Simulation summary

Calculations on wurtzite boron monoarsenide ((0001)-plane biaxial strain: -2%) with PBE yield an ε_zz (z normal to the (0001) plane) of 0.288 %.

Calculations on ZnNi₃O₄ in #166 ((0001)-plane biaxial strain: -2%) with PBEsol yield an ε_zz (z normal to the (0001) plane) of 2.427 %.

Calculations on CdZnTe₂ in #160 ((0001)-plane biaxial strain: -1.2%) with PBE yield an ε_zz (z normal to the (0001) plane) of 0.818 %.

Calculations on Cr5FeSe3Te3 in P3m1 (-1.5% biaxial strain in the (0001) plane) with PBEsol yield an ε_zz (z normal to the (0001) plane) of 1.347 %.

Calculations on AlB2-type lutetium diboride ((0001)-plane biaxial strain: -1.5%) with r²SCAN yield an ε_zz (z normal to the (0001) plane) of 0.621 %.

Calculations on Ni₂AsBi in #187 ((0001)-plane biaxial strain: +1.5%) with PBEsol yield an ε_zz (z normal to the (0001) plane) of -2.080 %.

Calculations on Mo₂S₃Te in #156 ((0001)-plane biaxial strain: -4.5%) with r2SCAN+D3(BJ) yield an ε_zz (z normal to the (0001) plane) of 1.882 %.

Calculations on Hf2Ru2AsP in P-6 (-2% biaxial strain in the (0001) plane) with LDA yield an ε_zz (z normal to the (0001) plane) of 2.062 %.

Calculations on ScZnInO4 in R3m (+2% biaxial strain in the (0001) plane) with PBE yield an ε_zz (z normal to the (0001) plane) of -1.654 %.

With PBE, we obtain for IrNi₃Si₈ in #166 ((0001)-plane biaxial strain: +1.2%) an ε_zz (z normal to the (0001) plane) of -0.797 %.

Calculations on InGaAlN₃ in #156 ((0001)-plane biaxial strain: +0.75%) with PBEsol yield an ε_zz (z normal to the (0001) plane) of -0.440 %.

Calculations on Ba₂CuO₂Cl in #166 ((0001)-plane biaxial strain: +2%) with PBEsol yield an ε_zz (z normal to the (0001) plane) of -2.019 %.

Calculations on CaCd₂P₂ in #164 ((0001)-plane biaxial strain: +1%) with PBEsol yield an ε_zz (z normal to the (0001) plane) of -0.689 %.

Calculations on ScAlN₂ in #156 ((0001)-plane biaxial strain: -3%) with PBE yield an ε_zz (z normal to the (0001) plane) of 3.223 %.

Calculations on Zr5Al2C3 in R-3m (+0.5% biaxial strain in the (0001) plane) with PBEsol yield an ε_zz (z normal to the (0001) plane) of -0.285 %.

With PBEsol, we obtain for Ag3As in P63cm (+3% biaxial strain in the (0001) plane) an ε_zz (z normal to the (0001) plane) of -2.846 %.

With PBEsol, we obtain for Hf₂Zr₃TiN₆ in #156 ((0001)-plane biaxial strain: -3.6%) an ε_zz (z normal to the (0001) plane) of 3.023 %.

With PBEsol, we obtain for Ge₃Si₃N₈ in #174 ((0001)-plane biaxial strain: -2%) an ε_zz (z normal to the (0001) plane) of 0.936 %.

With rev-vdW-DF2, we obtain for Ge₂Ga₂Te₅ in #164 ((0001)-plane biaxial strain: -2.4%) an ε_zz (z normal to the (0001) plane) of 2.460 %.

With PBEsol, we obtain for LaNi₂Zn in #194 ((0001)-plane biaxial strain: -2.4%) an ε_zz (z normal to the (0001) plane) of 2.322 %.

Calculations on TaNbC₂ in #166 ((0001)-plane biaxial strain: +0.75%) with LDA yield an ε_zz (z normal to the (0001) plane) of -0.568 %.

With PBEsol, we obtain for SiSn in #160 ((0001)-plane biaxial strain: -3%) an ε_zz (z normal to the (0001) plane) of 1.446 %.

Calculations on Ta₃Nb₅N₈ in #156 ((0001)-plane biaxial strain: -2.4%) with r²SCAN yield an ε_zz (z normal to the (0001) plane) of 0.893 %.

With PBEsol, we obtain for MnS in R-3m (+3.6% biaxial strain in the (0001) plane) an ε_zz (z normal to the (0001) plane) of -3.293 %.

With rev-vdW-DF2, we obtain for WMoTe4 in P-6m2 (+1.6% biaxial strain in the (0001) plane) an ε_zz (z normal to the (0001) plane) of -0.824 %.

Calculations on Bi2RuFeO6 in R3 (+1% biaxial strain in the (0001) plane) with PBEsol yield an ε_zz (z normal to the (0001) plane) of -1.736 %.

Calculations on Ce2SnPbO6 in R3 (+1% biaxial strain in the (0001) plane) with PBEsol yield an ε_zz (z normal to the (0001) plane) of -0.907 %.

With PBE+D3(BJ), we obtain for Hf₃Te₄ in #166 ((0001)-plane biaxial strain: -1.5%) an ε_zz (z normal to the (0001) plane) of 0.803 %.

With PBE, we obtain for FeNiSi₂O₆ in #148 ((0001)-plane biaxial strain: +2%) an ε_zz (z normal to the (0001) plane) of -1.791 %.

Calculations on Al₂S₃ (aluminium sulphide) in #167 ((0001)-plane biaxial strain: +2%) with PBE yield an ε_zz (z normal to the (0001) plane) of -1.133 %.

With PBEsol, we obtain for Na₂HCl in #166 ((0001)-plane biaxial strain: -1.6%) an ε_zz (z normal to the (0001) plane) of 0.929 %.

Calculations on Y2InGaO6 in P-6m2 (+3% biaxial strain in the (0001) plane) with PBEsol yield an ε_zz (z normal to the (0001) plane) of -3.426 %.